DFT results

| compound | system | method | remark | Ga 2p binding energy relative to the average for gallium in the defect-free film [eV] |
|---|---|---|---|---|
| amorphous mixed oxide of indium, gallium and zinc in the atomic proportions 2:3:1 | Ga atom (neighbours O at 1.87, 1.88, 1.94 and 2.08 Å; H at 1.71 Å; nearest metal Zn at 2.90 Å; 1.71 Å from the defect) at an O vacancy holding one H (charge -1; as H on metal; the missing O was bonded to 1 In and 2 Ga; nearest metals In at 1.8 Å, Ga at 1.8 Å, Ga at 2.4 Å, Zn at 2.8 Å and In at 2.9 Å) | HSE06 ΔSCF on r2SCAN geometries | not checked against measurements; a learned potential made the glass; metals trap two of the electrons, and in HSE06 such forms are almost never as stable as charge +1; without the cell's charged background, about 0.2 eV higher per unit of positive charge | -0.39 |